bare Cu(111) surface, ordered monolayer of the phosphonic acid C8H19O3P (R-PO(OH)2 → RPO3H* + ½ H2, R = octyl), 3.64 molecules per square nanometre, with 1 in the computational cell
functional: optB88-vdW on rev-vdW-DF2 geometries
remark: not checked against measurements
reaction energy per molecule (from the uncoated surface and the gas, negative if favourable): -2.27 eV